V2Fe3S4 (Cm) | GGA-PBEsol | mean bond length at the V site for 7-fold coordination 2.427 angstrom | mean bond length at the Fe site for 7-fold coordination 2.381 angstrom
cubic TiMoMn4 (F-43m), neutral Ti on the Mo site, 24-atom cell | r²SCAN | avg. 1NN radial relaxation around the defect (+ outward, − inward) -0.001 angstrom | maximum host-atom displacement 0.012 angstrom
tetragonal Ca2Ir4NiP3 (P-4m2), neutral Ca vacancy, 30-atom cell | GGA-PBEsol | density of electronic states g(E) within roughly 0.4 eV on either side of the Fermi level 0.565 states/eV per atom
hexagonal KTl(11-20) surface (P6_3/mmc), 10.7 Å film | r²SCAN | mean nearest-neighbour distance 3.320 angstrom | separation of the film's two opposite outermost atomic planes 8.886 angstrom | smallest interatomic separation 2.955 angstrom
orthorhombic Hf2ZrRhAu2Al3 (Amm2), substitutional Sc impurity at the Zr site, 1 in 4 | GGA-PBEsol | density of electronic states g(E) within roughly 0.4 eV on either side of the Fermi level 0.569 states/eV per atom
L12 Fe3Pt, substitutional Ni impurity at the Fe site, 1 in 24 | GGA-PBEsol | density of electronic states g(E) within roughly 0.4 eV on either side of the Fermi level 1.179 states/eV per atom | spin polarisation in the vicinity of the Fermi level -27.95 % | largest atomic spin magnetic moment 2.673 μ_B
tetragonal Ag2CuSbTe4 (I-42m) | r²SCAN | volume 31 Å^3/atom
CaCu4P2 (R-3m), Si substituting for P, 1 in 8 | GGA-PBEsol | substitution energy 0.7 eV
tetragonal Heusler FeRh2Sn(100) surface, 4.1 Å film | r²SCAN | mean nearest-neighbour distance 2.600 angstrom | separation of the film's two opposite outermost atomic planes 2.565 angstrom | smallest interatomic separation 2.550 angstrom
rhombohedral ordered Mg0.5Cd0.5Se0.75Te0.25(11-20) surface (R3m), 10.8 Å film | BEEF-vdW | CBM depth below vacuum 4.1 eV
Cs3Li3As2 (R-3m), Cd substituting for Li, 1 in 12 | HSE | theoretical width of the largest electronic gap close to E_F 1.655 eV | theoretical ε(lowest unoccupied) − ε(highest occupied) 0.000 eV
trigonal NbMoSi2C4 (P3m1), substitutional Ta impurity at the Mo site, 1 in 4 | r²SCAN | substitution energy -1.2 eV
Sc3N2 (R-3m), C substituting for N, 1 in 14 | PET-MAD-S 1.6 (machine-learned potential) | substitution energy 2.5 eV
Nb4W5 (I4/mmm), (100) surface, 9.6 Å film | r²SCAN | mean nearest-neighbour distance 2.687 angstrom | separation of the film's two opposite outermost atomic planes 7.930 angstrom | smallest interatomic separation 2.526 angstrom
orthorhombic Ca2Ag(110) surface (Pnma), 7.1 Å film | DFT-LDA (remark: doubtful: it includes the strain energy of another functional's geometry) | surface energy per unit area 0.7 J/m²
tetragonal CsCl2(100) surface (I4/mmm), 9.4 Å film | HSE12s | theoretical band gap E_g 3.6 eV
triclinic HfSeTe (P1), neutral Se vacancy (site 1 of 5), 30-atom cell | rVV10 (remark: doubtful: it relaxed to a cell whose proportions differ from the given one's by over 8%) | density of electronic states g(E) within roughly 0.4 eV on either side of the Fermi level 0.390 states/eV per atom
Zr2CrIr2CuAl2 (P-4m2), Mn substituting for Ir (site 2 of 2), 1 in 8 | r²SCAN (remark: doubtful) | density of electronic states g(E) within roughly 0.4 eV on either side of the Fermi level 0.351 states/eV per atom | spin polarisation in the vicinity of the Fermi level 40.85 % | M_tot per cell 10.06 μ_B | largest atomic spin magnetic moment 3.294 μ_B
Ge6Si5C (Pm), P substituting for Ge (site 2 of 6), 1 in 12 | GFN1-xTB (tight binding) | density of electronic states g(E) within roughly 0.4 eV on either side of the Fermi level 0.164 states/eV per atom
orthorhombic HfSnS2Te2 (Imma), substitutional Bi impurity at the Te site, 1 in 8 | GGA-PBEsol | lattice parameter a 8.062 angstrom | b 7.671 angstrom | unit-cell parameter c 11.65 angstrom | ⟨d_NN⟩ (dopant site, 3-fold coordination) 2.785 angstrom | lattice volume change on a per-atom basis 11.90 %
delafossite AgInO2, substitutional Al impurity at the Ag site, 1 in 16 | HSE | theoretical width of the largest electronic gap close to E_F 0.994 eV; vs experiment: undoped AgInO2 (α, delafossite, R-3m): band gap 1.92 eV
ZrMn2B2 (I4/mmm) | GGA-PBEsol | minimum optical phonon frequency ω_min at the Γ point (imaginary modes negative) 201.0 cm⁻¹
orthorhombic ordered Ti2PtSi1.5Ge0.5 (Amm2) | PET-MAD-S 1.6 (machine-learned potential) | Hill shear modulus 87.40 GPa | polycrystalline Young's modulus (Hill) 219.9 GPa | frequency of the highest optical mode at Γ in the computed cell 442.9 cm⁻¹ | mixing energy relative to Ti2PtSi2 and Ti2PtGe2 in the P4/mbm structure 1.436 meV atom⁻¹ | Voigt-Reuss-Hill Poisson ratio ν_VRH 0.258 | aggregate compressional wave velocity V_P 5.731 km/s
tetragonal NpSi3 (P4/mmm), neutral Si vacancy (site 2 of 2), 32-atom cell, Si-rich | r²SCAN (remark: doubtful: it includes the strain energy of another functional's geometry) | formation energy E_f 0.7 eV